diamond cubic Si in Fd-3m, interstitial Au, charge 0, spin 1/2, about Td symmetry, nucleus: Si with 4 Si at 2.35 to 2.36 Å, 9.74 Å from the atom with the most spin, mean of 12 alike by PBEsol on HSE06 geometries (remark: this charge is never the stable one; probably depends on the cell's size; the isotropic part lacks core polarization) → ²⁹Si a_iso -3.37 MHz, axial component b of the ²⁹Si hyperfine tensor (A∥ = a + 2b) -0.28 MHz